First-principles data

Formula & Case & Method & Remark & Result \\
\hline
In-Ga-Zn oxide (amorphous, 1:1:2 metal atomic ratio) & Zn atom (bonded to 4 O; 3.72 Å from the defect) at interstitial H (charge -1; as a hydroxyl; nearest metals Zn at 2.4 Å, Zn at 2.5 Å, Zn at 2.6 Å, In at 2.8 Å and Zn at 3.1 Å) & LAK on r²SCAN geometries & such values missed their lab check; a learned potential made the glass; it may ionize in a larger cell; metals trap two of the electrons, and in HSE06 such forms are almost never as stable as charge +1 & quadrupole coupling C_Q of ⁶⁷Zn -13.8 MHz \\
In-Ga-Zn oxide (amorphous, 1:1:4 metal atomic ratio) & Zn atom (bonded to 5 O; to 4 O without the defect; 2.40 Å from the defect) at an O vacancy holding two H (charge +2; as one H on metal and a hydroxyl; the missing O was bonded to 4 Zn; nearest metals Zn at 2.0 Å, Zn at 2.3 Å, Zn at 2.3 Å, Zn at 2.3 Å and Zn at 3.5 Å) & DFT-r2SCAN & such values missed their lab check; a learned potential made the glass & quadrupole coupling C_Q of ⁶⁷Zn 27.0 MHz; field-gradient asymmetry η 0.63 \\